Si (space group Fd-3m), interstitial Pd at the 30° Shockley partial, Burgers vector 1/6⟨112⟩, line along ⟨110⟩, glide plane (111), core structure: glide set, with its core atoms paired along the line, one defect per 15.4 Å of line by r²SCAN => dNN(Pd) at the dislocation core, q = 0 2.35 Å, Löwdin atomic charge of Pd at the dislocation core (defect charge state 0) 0.39 e, core-centre distance of the minimum-energy site, charge 0 1.1 Å, excess Voronoi volume of its most stable site in the clean dislocation core, for charge state 0 3.7 %